Simulation summary

Within TASK on r2SCAN geometries, heavily doped Ge (Fd-3m) with Sb substituting for 1.85% of the host atoms (8.1×10²⁰ cm⁻³) (periodically repeated neutral dopants, lattice constants fixed at the undoped r2SCAN values, no SOC, L-point conduction band edge) (remark: the same calculation in HSE06 missed its lab check; the band edge that is followed isn't the host's outermost in this method) is found to have a computed change in the band gap on doping (between the host-like band edges) of -0.009 eV.

rhombohedral (R3m) InGaZnO4 in which 6.25% of the Zn is replaced by Ge ([Ge] = 7.7×10²⁰ cm⁻³) (layered Ga/Zn ordering, periodically repeated neutral impurities, r2SCAN lattice of the pure host crystal, spin-orbit coupling not included) was studied in LAK on r2SCAN geometries (remark: the same calculation in HSE06 missed its lab check), where its computed change in the band gap on doping (between the host-like band edges) equals -0.027 eV.